DFT results

Ba<sub>4</sub>SSe<sub>3</sub> (space group R-3m, #166); PET-MAD-S 1.6 (machine-learned potential); frequency of the lowest Γ-point optical mode (negative values denote imaginary frequencies) 48.66 cm⁻¹; lattice thermal conductivity at 300 K, averaged over x, y and z 4.620 W/(m·K); lattice thermal conductivity κ<sub>⊥</sub> (normal to c) at 300 K 4.805 W/(m·K); lattice thermal conductivity in the c direction at 300 K 4.250 W/(m·K); mean phonon thermal conductivity κ<sub>ph</sub> at 300 K, excluding phonon-isotope scattering 4.681 W/(m·K)